Simulation summary

B3LYP-D4/C-PCM with 12 explicit outer waters predicts that aqueous [Sn(C3H4N2)(H2O)3]²⁺ (seesaw, singlet, ligand bound by 1 ring N, protonated at ring N; ligand, in any protonation state: pyrazole) has a mean tin–ring nitrogen bond length of 2.308 Å, a ⟨r(Sn–OH2)⟩ of 2.359 Å, a number of hydrogen bonds accepted from the solute by outer-shell water molecules of 7 and a number of hydrogen bonds donated to the solute by outer-shell water molecules of 2.